{"compound": "Nb2TaCN2", "space_group": "Imm2, No. 44", "system": "(010) face, 4.4 Å thick layer", "method": "DFT-PBEsol", "work function [eV]": 3.31}
{"compound": "TaTiHfN3", "space_group": "P3m1, No. 156", "system": "(11-20) face, 7.7 Å thick layer", "method": "DFT (LDA)", "work function [eV]": 3.89}
{"compound": "Ga3Zr", "space_group": "I4/mmm, No. 139", "system": "(100) face, 7.7 Å thick layer", "method": "DFT-PBEsol", "work function [eV]": 4.24}
{"compound": "Al2Ti", "space_group": "Cmmm, No. 65", "system": "(100) face, 5.9 Å thick layer", "method": "DFT-PBE", "work function [eV]": 3.89}
{"compound": "Mo2WSi6", "space_group": "Immm, No. 71", "system": "(001) face, 9.6 Å thick layer", "method": "DFT-PBEsol", "work function [eV]": 4.85}
{"compound": "CrB", "system": "film with its surfaces parallel to the (001) planes, roughly 7 Å in thickness, outermost Cr sites occupied by W", "method": "DFT (r2SCAN)", "remark": "doubtful", "work function [eV]": 4.29}
{"compound": "ThTl3", "space_group": "Pm-3m", "system": "(111) surface, 11.0 Å film", "method": "r²SCAN+SOC", "work function [eV]": 3.75}
{"compound": "Ba2N", "space_group": "R-3m", "system": "(10-11) surface, 6.7 Å film", "method": "AM05", "work function [eV]": 0.07}
{"compound": "ordered In0.25Al0.75", "system": "film with its surfaces parallel to the (0001) planes, ~8 Å thick", "method": "DFT-PBE", "work function [eV]": 3.87}
{"compound": "TaScGe4", "space_group": "F222, No. 22", "system": "(110) face, 6.6 Å thick layer", "method": "DFT (r2SCAN)", "work function [eV]": 4.60}
{"compound": "TiSSe", "space_group": "P3m1, No. 156", "system": "two-dimensional structure, 3 monolayers", "method": "MS2", "remark": "doubtful", "work function [eV]": 5.55}
{"compound": "C", "system": "B on a lattice site in a sheet, 1 of 32 replaced", "method": "hybrid DFT (HSE06)", "work function [eV]": 5.15}
{"compound": "rhombohedral Sb", "space_group": "R-3m, No. 166", "system": "(11-20) face, 8.7 Å thick layer", "method": "DFT-PBE", "work function [eV]": 4.31, "experiment": "Sb (rhombohedral, R-3m): work function 4.6 eV"}
{"compound": "PdFe", "space_group": "R-3m, No. 166", "system": "(11-20) face, 9.5 Å thick layer", "method": "DFT-PBE", "work function [eV]": 4.34}
{"compound": "ReSTe", "space_group": "R3m, No. 160", "system": "two-dimensional structure, 1 ML", "method": "PBE+D3(BJ)", "remark": "doubtful", "work function [eV]": 4.64}
{"compound": "BiIn2", "space_group": "P-6m2, No. 187", "system": "(11-20) face, 8.1 Å thick layer", "method": "DFT-PBE", "work function [eV]": 3.53}